{"formula": "Mg2PdSn2", "case": "(101) slab, about 9 Å thick (on the ordered crystal's own axes)", "xc": "optB88-vdW", "work function [eV]": 3.9}
{"formula": "(010) Zr2Pt2Ga surface", "sg": "C2/c, no. 15", "case": "11.2 Å film", "xc": "HSE06", "work function [eV]": 3.7}
{"formula": "(10-10) Ta2AlC MAX phase surface", "sg": "P63/mmc, no. 194", "case": "10.6 Å film", "xc": "HSEsol+SOC", "work function [eV]": 4.3}
{"formula": "Ca2IrB", "sg": "R3m, no. 160", "case": "V_B^{×}, 28-atom cell, from the pure elements", "xc": "PBEsol", "formation energy [eV]": 1.1}
{"formula": "SnGe5", "sg": "P-3m1", "case": "neutral Sn interstitial, 36-atom cell", "xc": "LDA", "remark": "doubtful: the cell, or its vacuum, may be too small for this result", "density of states within about 0.4 eV of the Fermi level [states/eV per atom]": 0.203}
{"formula": "MgCoCrS4", "sg": "Imma, no. 74", "case": "Nb_Cr, 1 in 4", "xc": "PBEsol", "remark": "doubtful", "substitution energy [eV]": -0.3}
{"formula": "(100) Na2MgSnSe4 surface", "sg": "I-4, no. 82", "case": "10.3 Å film", "xc": "LDA", "remark": "doubtful: it includes the strain energy of another functional's geometry", "surface energy [J/m²]": 0.4}
{"formula": "AuIn3", "sg": "Pmmn", "xc": "HSE06", "remark": "doubtful", "density of states within about 0.2 eV of the Fermi level [states/eV per atom]": 0.363}
{"formula": "NbMoCN", "sg": "P-6m2, no. 187", "case": "Nb_Mo^{×}, 32-atom cell", "xc": "HSE06", "density of states within about 0.4 eV of the Fermi level [states/eV per atom]": 0.301}
{"formula": "(010) Ca6Zn5Ga surface", "sg": "Cmmm, no. 65", "case": "22.9 Å film", "xc": "HSE06", "density of states within about 0.2 eV of the Fermi level [states/eV per atom]": 0.543}
{"formula": "LiIrPb2O6", "sg": "R3", "case": "Ga substituting for Pb (site 2 of 2), 1 in 8", "xc": "PET-OMAD-S (machine-learned potential)", "substitution energy [eV]": -1.0}
{"formula": "Tl2PdHg2Cl8", "sg": "C2/m, no. 12", "case": "Cd_Tl, 1 in 4", "xc": "PBEsol", "remark": "doubtful", "net spin moment of the cell [μB]": 1, "largest spin moment on one atom [μB]": 0.386}
{"formula": "Ge2Si2C", "sg": "Cm", "case": "(010) surface, 3.6 Å film", "xc": "vdW-DF3-opt1", "electron affinity [eV]": 4.3}
{"formula": "NiAgS4", "sg": "P2/c, no. 13", "xc": "PBEsol", "density of states within about 0.4 eV of the Fermi level [states/eV per atom]": 0.551}
{"formula": "ordered Mg0.375Zn0.625S0.875Se0.125", "sg": "P3m1, no. 156", "case": "V_Zn^{×} (site 1 of 5), 48-atom cell", "xc": "r2SCAN", "remark": "doubtful: the moment doesn't fit the electron count, so bands are partly filled on this k-mesh", "net spin moment of the cell [μB]": 1.897, "largest spin moment on one atom [μB]": 0.291}
{"formula": "(11-20) Co3PtCu3 surface", "sg": "R3m, no. 160", "case": "5.1 Å film", "xc": "r2SCAN", "surface energy [J/m²]": 1.9}
{"formula": "La2HfO5", "sg": "C2/c, no. 15", "case": "Cl_O (site 1 of 3), 10% Cl", "xc": "PBEsol", "net spin moment of the cell [μB]": 1, "largest spin moment on one atom [μB]": 0.077}
{"formula": "La2Cu2AsP", "sg": "C2/m", "xc": "BEEF-vdW", "density of states within about 0.4 eV of the Fermi level [states/eV per atom]": 0.639}
{"formula": "Ti3Ta2Nb2N7", "sg": "Cm", "xc": "HSE06", "density of states within about 0.4 eV of the Fermi level [states/eV per atom]": 0.366}
{"formula": "U4CoPt3Sn2", "sg": "Amm2, no. 38", "xc": "PBEsol", "magnetic moment [μB per atom]": 0.6}
{"formula": "(110) Zr2Co3Si4 surface", "sg": "Cmce, no. 64", "case": "7.2 Å film", "xc": "LDA", "density of states within about 0.2 eV of the Fermi level [states/eV per atom]": 0.806}
{"formula": "GaAl3B2P6", "sg": "C2", "xc": "optB88-vdW", "calculated widest gap near the Fermi level [eV]": 0.995, "calculated gap between filled and empty levels [eV]": 0.995}
{"formula": "Pd3Se4", "sg": "R-3m, no. 166", "case": "P_Se (site 1 of 2), 1 in 16", "xc": "MACE-MPA-0 (machine-learned potential)", "remark": "doubtful: it includes the strain energy of another functional's geometry", "substitution energy [eV]": 0.5}
{"formula": "CdS", "sg": "Cm", "case": "Se substituting for S (site 4 of 6), 1 in 24", "xc": "LDA", "remark": "doubtful: it includes the strain energy of another functional's geometry", "substitution energy [eV]": 0.3}
{"formula": "CaZnGe", "sg": "P-6m2", "case": "neutral Ca vacancy (site 1 of 2), 36-atom cell", "xc": "r2SCAN", "remark": "doubtful: the average over energy may be far from the value at the Fermi level itself, and can even change the other way", "density of states within about 0.4 eV of the Fermi level [states/eV per atom]": 0.274}
{"formula": "CaRuSn", "sg": "P4/nmm", "case": "(100) surface, 11.3 Å film", "xc": "LDA", "density of states within about 0.2 eV of the Fermi level [states/eV per atom]": 0.657}
{"formula": "LaAg4Al2", "case": "(100) slab, about 10 Å thick (on the ordered crystal's own axes), with Au for the outermost Ag", "xc": "PBEsol", "remark": "doubtful", "density of states within about 0.2 eV of the Fermi level [states/eV per atom]": 0.552}
{"formula": "ordered Sc0.25In0.5Al0.25N", "sg": "R-3m, no. 166", "case": "O_i^{×}, 32-atom cell", "xc": "r2SCAN", "largest shift of a host atom [Å]": 0.623}
{"formula": "Cu2HfS3", "sg": "P21/m", "case": "(010) surface, 5.5 Å film", "xc": "optB88-vdW", "electron affinity [eV]": 5.1}
{"formula": "Ga3Al2P3Sb2", "sg": "R3m", "case": "(11-20) surface, 4.0 Å film", "xc": "LDA", "calculated smallest direct gap [eV]": 1.814}
{"formula": "LaAg9Zn3", "sg": "P-1, no. 2", "case": "Pb_Ag (10-fold site), 1 in 18", "xc": "PBEsol", "substitution energy [eV]": 0.5}
{"formula": "Ba2SrMgO", "sg": "P4/mmm, no. 123", "case": "V_Mg^{×}, 30-atom cell, from the pure elements", "xc": "PBEsol", "formation energy [eV]": 0.9}